First-principles data

Compound  Symmetry  Case  Functional  Result
RbKCu4Cl4I2  Pm  +4.5% (100) biaxial strain  r²SCAN0  calculated smallest direct gap 4.371 eV
Ir3RuSe8  R-3  -  SevenNet-0 (machine-learned potential)  shear modulus (Hill average) 26.59 GPa; Young's modulus (Hill average) 74.60 GPa; elastic constant C11 160.6 GPa; elastic constant C12 107.2 GPa; elastic constant C13 112.6 GPa; elastic constant C33 168.6 GPa